DFT results

We ran PBEsol+D3(BJ) on the (100) surface of SnGe4C [I-4m2] (H-passivated thin film, t = 5.7 Å) and found that its DOS near E_F (about ±0.2 eV) is 0.055 states/eV per atom.
We ran DFT (r2SCAN) on the (110) surface of rutile MoO2 [P42/mnm] (film thickness 13.9 Å) and found that its electron work function is 5.65 eV. Measurements on MoO2 (P21/c) find a work function of 5.9 eV (photoemission spectroscopy).
We ran DFT-LDA on the point defect Sn_In in Cu4In [C2/c] (substitution level 1/6) (remark: doubtful: it includes the strain energy of another functional's geometry) and found that its energy of substitution is 0.20 eV.
When Au5Ag6Ga [Immm] is calculated with MACE-MPA-0 (machine-learned potential), the enthalpy of formation is -0.07 eV per atom.
When the point defect F_O in La5Sn3O [Fmmm] (substitution level 1/4) is calculated with hybrid DFT (HSE06), the DOS near E_F (about ±0.4 eV) is 0.645 states/eV per atom.
When the neutral point defect Cu_i in Cu2ZnI4 [P-42m] (28-atom cell, chemical potentials of the pure elements) is calculated with DFT (PBEsol), the E_form is 2.16 eV.
When Si substituting for O in GdVO4 [I41/amd] (4.17% Si) is calculated with DFT (r2SCAN), the total spin magnetic moment of the cell is 44 μB and the largest on-site spin moment is 6.938 μB.
We ran MVS on the (110) surface of ScPdCuSn [F-43m] (film thickness 4.5 Å) and found that its DOS near E_F (about ±0.2 eV) is 0.565 states/eV per atom.
We ran r2SCAN0 on HgZn5S6 [P3m1] and found that its calculated largest spacing between adjacent energy levels near the Fermi level is 2.952 eV and its calculated HOMO-LUMO energy gap ΔE_HL is 2.952 eV.
We ran DFT (r2SCAN) on a (11-20) film of KZrTe2 (about 8 Å thick (on the ordered crystal's own axes)) and found that its DOS near E_F (about ±0.2 eV) is 0.546 states/eV per atom.
When the (001) surface of CsHg2GaSe4 [I222] (film thickness 4.6 Å) is calculated with DFT-LDA, the electron affinity (EA) is 3.50 eV.
When Na3CoO2 [P42/mnm] is calculated with DFT (PBEsol), the volume is 16.6 Å3/atom.